Calculated properties

Task: estimate the r2SCAN+D3(BJ) result for bcc mercury(001) surface (film thickness 9.4 Å).
Answer: conduction band minimum below the vacuum level 4.22 eV

Q: What does PBEsol give for an Al-for-Ge substitution (AlGe) (site 1 of 7) in trigonal lead germanide PbGe7 (P3m1) (on 1 of 28 sublattice sites)?
A: The average DOS within approximately ±0.4 eV of the Fermi level is 0.124 states/eV per atom.

Q: What does r2SCAN give for the (010) surface of ScGaAlN3 (Imm2) (8.8 Å film)?
A: The calculated band-gap energy is 2.37 eV.

Task: estimate the PW91 result for the (11-20) surface of MgZnO2 (R-3m) (6.0 Å film).
Answer: conduction band minimum below the vacuum level 3.53 eV

Q: What does SevenNet-l3i5 (machine-learned potential) give for monoclinic ordered In0.5Ga0.5AlO3 (Cm)?
A: The shear modulus (VRH average) is 69.67 GPa, the isotropic Young's modulus in the Voigt–Reuss–Hill (VRH) scheme is 181.6 GPa, the maximum phonon frequency at Γ (simulation cell) is 762.7 cm⁻¹, the ν_VRH is 0.303, the longitudinal wave speed c_L in a polycrystal is 7.050 km/s and the transverse elastic wave velocity in the polycrystal is 3.745 km/s.

Q: What does rigid-ion Morse (force field) give for the (110) surface of Mg4ZnO5 (I4/m) (14.2 Å film)?
A: The γ_surf is 1.64 J/m2.

Task: estimate the PBEsol result for a slab model of the (100) surface of Ag3Sn intermetallic (~7 Å thick, outermost Ag replaced by Ni).
Answer: calculated band-gap energy 0.00 eV

Task: estimate the PET-OMat-S+D3(BJ) (machine-learned potential) result for WMoSe4 (Pmma).
Answer: E_form -0.62 eV/atom

Task: estimate the RPBE result for L10 PdNi (remark: without LO-TO splitting).
Answer: top zone-centre optical mode 227 cm⁻¹

Q: What does r2SCAN give for tetragonal ordered CuAl0.5In0.5Se2 (I-4)?
A: The volume is 23.1 A^3/atom.

Q: What does PET-OMat-S+D3(BJ) (machine-learned potential) give for trigonal ordered In0.5Al0.5P0.5As0.5 (P3m1)?
A: The K_0 is 67 GPa.

Q: What does PBE give for trigonal platinum nickel silicide PtNi2Si6(11-20) surface (P-3m1) (film thickness 5.9 Å)?
A: The average DOS within approximately ±0.2 eV of the Fermi level is 0.519 states/eV per atom.